Calculated properties

Compound, Space group, Method, min. optical phonon freq. at Γ (imag. as negative) [cm⁻¹]
Ta3Nb2VN6, "P3, trigonal", MACE-MPA-0 (machine-learned potential), 83.85